Calculated properties

Q: What does DFT (PBEsol) give for C substituting for N in Sc4SnBiN2 (P-6m2) (1 in 8)?
A: The density of states within about 0.4 eV of the Fermi level is 0.416 states/eV per atom.

Task: estimate the DFT (r2SCAN) result for a neutral In vacancy in In4Ga3AlSe8 (P-42m) (32-atom cell) (remark: doubtful: a reported test of magnetic order or of stability may not show what is said of it).
Answer: density of states within about 0.4 eV of the Fermi level 0.225 states/eV per atom

Task: estimate the hybrid DFT (HSE06) result for a Ca_{Ti} center in rock-salt titanium carbide (Fm-3m) (1 in 16).
Answer: density of states within about 0.4 eV of the Fermi level 0.180 states/eV per atom

Q: What does DFT (r2SCAN) give for MoIr2 (Pnma)?
A: The density of states within about 0.4 eV of the Fermi level is 0.512 states/eV per atom.

Task: estimate the DFT (PBEsol) result for a Ti_{i}[0] center in Ba2Ti2O5 (P4/mmm) (36-atom cell).
Answer: density of states within about 0.4 eV of the Fermi level 0.386 states/eV per atom

Task: estimate the DFT (PBEsol) result for a Ta_{Nb}[0] center (site 4 of 5) in TaNb5As2P4 (Cm) (36-atom cell).
Answer: density of states within about 0.4 eV of the Fermi level 0.239 states/eV per atom

Task: estimate the DFT (LDA) result for an Al_{Sn} center in Sn2GeTe4 (P-1) (1 in 10).
Answer: density of states within about 0.4 eV of the Fermi level 0.391 states/eV per atom

Q: What does BLYP give for Ta2WV3C6 (C2/m)?
A: The density of states within about 0.4 eV of the Fermi level is 0.492 states/eV per atom.

Task: estimate the DFT (r2SCAN) result for S substituting for O (next to 2 Ru and 1 W) in RuWO5 (Amm2) (1 in 20) (remark: doubtful: the cells may differ in a second way, such as a distortion that only some of them made, so their differences needn't come from the stated change).
Answer: density of states within about 0.4 eV of the Fermi level 0.221 states/eV per atom

Q: What does HISS give for Y substituting for La in La2FeIn8 (P4/mmm) (1 in 8) (remark: not the ground state)?
A: The density of states within about 0.4 eV of the Fermi level is 0.357 states/eV per atom, the spin polarisation near the Fermi level is -6.79 %, the net spin moment of the cell is 11.25 μB and the largest spin moment on one atom is 3.230 μB.

Task: estimate the r²SCAN+D3(BJ)-ATM+SOC result for an Ag_{Ti} center in Ti2MoSb (P4/mmm) (1 in 16).
Answer: density of states within about 0.4 eV of the Fermi level 0.649 states/eV per atom

Q: What does rev-vdW-DF2 give for Hf4C3S (R-3m)?
A: The density of states within about 0.4 eV of the Fermi level is 0.316 states/eV per atom.

Q: What does optPBE-vdW give for Pd8AgZn2 (C2/m)?
A: The density of states within about 0.4 eV of the Fermi level is 0.807 states/eV per atom.

Task: estimate the hybrid DFT (HSE06) result for a v_{C}[0] center (site 4 of 6) in Ta3NbV2C6 (P3m1) (48-atom cell).
Answer: density of states within about 0.4 eV of the Fermi level 0.322 states/eV per atom

Q: What does hybrid DFT (HSE06) give for Lu substituting for Ag (site 2 of 2) in 4H-Ag (P63/mmc) (1 in 36) (remark: doubtful)?
A: The density of states within about 0.4 eV of the Fermi level is 0.227 states/eV per atom.

Q: What does HSEsol give for NiMn (P2/m)?
A: The density of states within about 0.4 eV of the Fermi level is 0.345 states/eV per atom, the spin polarisation near the Fermi level is -38.17 % and the largest spin moment on one atom is 3.792 μB.

Q: What does DFT (PBEsol) give for triuranium octoxide (U3O8) (P-31m) (remark: doubtful)?
A: The density of states within about 0.4 eV of the Fermi level is 1.004 states/eV per atom, the spin polarisation near the Fermi level is 62.76 % and the largest spin moment on one atom is 0.761 μB.

Task: estimate the mTASK result for La5Ag2In (I4/mcm).
Answer: density of states within about 0.4 eV of the Fermi level 0.951 states/eV per atom

Task: estimate the rev-vdW-DF2 result for a Zn_{Al} center (site 3 of 3) in Y2RhAl8 (P4/mmm) (12.5% Zn).
Answer: density of states within about 0.4 eV of the Fermi level 0.299 states/eV per atom

Task: estimate the DFT (r2SCAN) result for Ti substituting for Sc in Ca2ScPd3As4 (P-4m2) (1 in 4).
Answer: density of states within about 0.4 eV of the Fermi level 0.344 states/eV per atom

Task: estimate the TM result for a V_{Ta}[0] center (site 1 of 2) in Ta2WMoSe8 (P1) (24-atom cell).
Answer: density of states within about 0.4 eV of the Fermi level 0.409 states/eV per atom

Q: What does revTPSS give for a N_{C} center (site 2 of 2) in Ti4C3Sb (P6_3/mmc) (16.7% N)?
A: The density of states within about 0.4 eV of the Fermi level is 0.474 states/eV per atom.

Task: estimate the WC result for MgCuSnS4 (Imma).
Answer: density of states within about 0.4 eV of the Fermi level 0.654 states/eV per atom

Q: What does DFT (PBEsol) give for B substituting for N in Ba3CrN3 (P63/m) (1 in 12)?
A: The density of states within about 0.4 eV of the Fermi level is 0.272 states/eV per atom, the spin polarisation near the Fermi level is -4.93 %, the net spin moment of the cell is 1.937 μB and the largest spin moment on one atom is 0.100 μB.

Task: estimate the r²SCAN+SOC result for an Al_{In} center in MAX-phase Zr2InN (1 in 8).
Answer: density of states within about 0.4 eV of the Fermi level 0.383 states/eV per atom

Task: estimate the hybrid DFT (HSE06) result for a Ru_{Fe} center in ferric oxide (Fe2O3) (R-3c) (1 in 16) (remark: doubtful: the cell isn't fully relaxed).
Answer: density of states within about 0.4 eV of the Fermi level 0.001 states/eV per atom, net spin moment of the cell 16 μB and largest spin moment on one atom 0.960 μB

Q: What does r²SCAN+SOC give for an In_{Ge} center in MgLu2Ge2 (P4/mbm) (1 in 12)?
A: The density of states within about 0.4 eV of the Fermi level is 0.298 states/eV per atom.

Task: estimate the r²SCAN+rVV10 result for a Ge_{Co}[0] center in Hf3Co4Ge2Si2 (Immm) (33-atom cell).
Answer: density of states within about 0.4 eV of the Fermi level 0.463 states/eV per atom

Task: estimate the HSE06+D3(BJ) result for NbSn3S8 (C2/m).
Answer: density of states within about 0.4 eV of the Fermi level 0.136 states/eV per atom

Task: estimate the LDA (VWN) result for PtNi3Ge2 (P4mm).
Answer: density of states within about 0.4 eV of the Fermi level 0.290 states/eV per atom

Q: What does DFT (PBEsol) give for a V_{N}[0] center (next to 2 Mo and 4 Ti) in Ti2Mo2N3 (I4/mmm) (35-atom cell)?
A: The density of states within about 0.4 eV of the Fermi level is 0.434 states/eV per atom.

Task: estimate the DFT (r2SCAN) result for Ta8Co3NiAl12 (R-3m).
Answer: density of states within about 0.4 eV of the Fermi level 0.698 states/eV per atom and energy of mixing from Ta2NiAl3 and Ta2CoAl3 in the R-3m structure 1.304 meV/atom